DFT results

HSE06 gives zinc on the indium site near the interface of a-HfO2 on a-In2O3 (3.1 Å from interface 1 on the amorphous In2O3 side) (remark: one site in one model; the glass itself may hold the carrier; includes a wider rearrangement of the stack; involves a charge at which the stack's own anions bond to each other; this method missed its lab check) a trap energy ET − EV for the +2/+1 transition, with respect to the a-In2O3 valence band of 0.58 eV and a trap energy ET − EV for the +1/-1 transition, with respect to the a-In2O3 valence band of 1.46 eV.